Simulation summary

r2SCAN+rVV10 gives the reaction O-WCl4* + BEt3 → O-WEtCl3* + BEt2Cl (ligand swap with a co-reactant; following O-H* + WCl5 → O-WCl4* + HCl; the grafted W is bonded to one O and one OH of the surface) on α-cristobalite SiO2(101) with 4.9 single silanols per nm² (1.63 nm² cell) (remark: the reference surface relaxed to a lower form) a Bader charge of the reacting W atom at the transition state of 2.37 e, a Bader charge of the reacting Cl atom at the transition state of -0.64 e, a Bader charge of the reacting B atom at the transition state of 1.91 e and a Bader charge of the reacting C atom at the transition state of -0.40 e.